DFT results

crystal; system; method; remark; result
free-standing (010) slab of polar orthorhombic (Pca21) HfO2 with 6 cation layers; polar axis [001], Cl-substituted surfaces, 1 O per 26 Å² on each face exchanged for 2 Cl apiece; r²SCAN+rVV10; not checked against measurements; "Δd_1,2/d_bulk (cation layers counted from the surface, average of both surfaces) -0.5 %; Δd_2,3/d_bulk (cation layers counted from the surface, average of both surfaces) 0.2 %; Δd_3,4/d_bulk (cation layers counted from the surface, average of both surfaces) -0.2 %"
substrate-free ZrO2 film 8 cation layers thick, cut parallel to the (011) plane of the monoclinic P21/c crystal; added O coverage of 3 per 38 Å² on each face, bound as peroxide; r²SCAN+rVV10; not checked against measurements; "Δd_1,2/d_bulk (cation layers counted from the surface, average of both surfaces) -3.1 %; Δd_2,3/d_bulk (cation layers counted from the surface, average of both surfaces) -0.3 %; Δd_3,4/d_bulk (cation layers counted from the surface, average of both surfaces) 2.6 %; Δd_4,5/d_bulk (cation layers counted from the surface, average of both surfaces) -0.5 %"